Computed values

Ag3BiTe4 (space group C2/m), P substituting for Te (next to 4 Ag and 2 Bi), 1 in 12 by DFT (PBEsol) -> substitution energy E_sub 0.93 eV